With r2SCAN+rVV10, we obtain for TiMoS4 in R3m (on the lattice of ZrMoS4) a density of states within about 0.2 eV of the Fermi level of 0.413 states/eV per atom.